First-principles data

hybrid DFT (HSE06) predicts that FeRuAl6 (Pmn21) has a mean Ru–neighbor distance (9 nearest neighbors) of 2.511 angstrom.